hybrid DFT (HSE06) predicts that H interstitial near the Ge(001) interface with HfO2 (0.2 Å into the amorphous HfO2 from interface 1, the upper (001) face of Ge against HfO2, bonded to 1 O at charge +1, bonded to 1 O at charge -1) (remark: one site in one model; shallow levels aren't counted; includes a wider rearrangement of the stack) has a stable charge state throughout the Ge band gap of 1 e. HISS predicts that N substituting for the Ge atom at a dangling-bond site (three Ge back bonds) near the GeO2/Ge(001) interface (1.5 Å into the Ge from interface 2) (remark: one site in one model; shallow levels aren't counted) has a stable charge state throughout the Ge band gap of 0.00 e. TASK predicts that O-vacancy defect near the interface between Al2O3 and Ge(001) (6.0 Å into the amorphous Al2O3 from interface 1, the upper (001) face of Ge against Al2O3, at a site bonded to 3 Al) (remark: one site in one model; shallow levels aren't counted; includes a wider rearrangement of the stack; a lower structure may be missing) has a stable charge state throughout the Ge band gap of 2 e.